First-principles data

According to HSE06, the titanium tungsten niobium carbide TiWNbC$_3$ in P3m1 (remark: without LO-TO splitting) has a top optical phonon of 682 cm⁻¹.
According to MACE-MPA-0 (machine-learned potential), Ti2Bi5Se12 in C2/m has an energy of formation of -0.54 eV per atom.